DFT results

We ran DFT (r2SCAN) on an interstitial N2 molecule in amorphous InGaZnO4 of low density (5.24 g/cm³) (charge 0, as an N2 molecule, with N bonded to no metal, and N bonded to no metal) (remark: a learned potential made the glass) and found that its d_N–N is 1.094 Å, its highest harmonic wavenumber of the defect with the host atoms frozen is 2401 cm⁻¹ and its mean atoms-in-molecules (AIM) charge of that nitrogen is -0.03 e.